DFT results

a Ga dangling bond back-bonded to three N atoms near the interface of SiO2 on the polar faces of GaN (0.7 Å into the GaN from interface 1, the Ga face, (0001), of GaN against SiO2, total charge 0, reaction: Ga• + H2 → Ga-H + H) was studied in HSE06 hybrid DFT (remark: one path at one site in one model; the released atom ends up bonded, not free; not checked against measurements), where its final-state energy relative to the isolated neutral dangling bond and gas-phase H2 equals 0.69 eV and its energy of the separated products relative to the separated reactants equals 1.19 eV.
Within r2SCAN meta-GGA, D513 Ni2Al3(11-20) with one adsorbed Cl atom per cell (surface cell area 135 Å²) (remark: not checked against measurements) is found to have a fraction of reflected electrons with conserved in-plane wavevector of 0.79 and an interband reflection probability of electrons of 0.26.
the loss of H⁻ from CHF2 on gas-phase electron attachment to leave neutral CF2 was studied in ωB97M-V//ωB97X-D3(BJ) (remark: not checked against measurements), where its 0 K thermochemical threshold energy equals 1.85 eV.
an adatom of O on free-standing monolayer PdSe2 (pentagonal) was studied in HSE06 hybrid DFT (remark: not checked against measurements), where its binding energy of the free neutral atom to the sheet (positive if bound) equals 2.77 eV.
ZrPtGa (P-62c) (r2SCAN structure) was studied in PBEsol + Boltzmann transport with a constant mean free path (remark: not checked against measurements), where its Δρ_⊥/ρ_0 (orbital, averaged over three axes, Bλ = 100 T·nm) equals 1.8 %, its Δρ_⊥/ρ_0 (orbital, averaged over three axes, Bλ = 1000 T·nm) equals 61 %, its orbital magnetoresistance with field parallel to current (average of three axes, B times mean free path = 100 T nm) equals 0.86 % and its orbital magnetoresistance with field parallel to current (average of three axes, B times mean free path = 1000 T nm) equals 25 %.
the reaction Mo((CH3)3CN)2(N(CH3)2)2* → Mo(CH3C(CH2)(CH3)N)((CH3)3CN)(N(CH3)2)2* + H* on Mo/N-terminated β-Mo2N(001) was studied in harmonic transition-state theory on optB88-vdW//rev-vdW-DF2 (remark: the same calculation in rev-vdW-DF2 missed its lab check on barriers; the program warned about an electronic state), where its log10 of the rate constant of the forward reaction in s⁻¹ at 200 °C equals 4.8, its log10 of the rate constant of the forward reaction in s⁻¹ at 300 °C equals 6.0, its log10 of the rate constant of the forward reaction in s⁻¹ at 400 °C equals 6.9, its log10(k_rev/s⁻¹) at 300 °C, per site at unit coverages equals 3.8 and its log10 of the reactive sticking coefficient at 300 °C equals 0.0.
Within HSE06 hybrid DFT, the Ga self-interstitial (Ga(i)) in GaN (gallium mononitride) (charge +2, spin 1/2, about C3v symmetry, nucleus: N with 5 Ga at 1.95 to 2.23 Å, 1.95 Å from the atom with the most spin, mean of 3 alike) is found to have a l = 1 component of the spin population in the atom's PAW sphere of 0.043 electrons.
Within rev-vdW-DF2, the Mo/Si-terminated tetragonal MoSi2(110) surface with an adsorbed CH3 layer (simulation cell of 1.25 nm² in the surface plane) (remark: not checked against measurements; the surface itself rearranges; a forced packing, past saturation) is found to have a mean adsorption energy per adsorbate at 11.2 per nm² (negative values mean binding) of -1.56 eV and a mean adsorption energy per adsorbate at 12.0 per nm² (negative values mean binding) of -1.36 eV.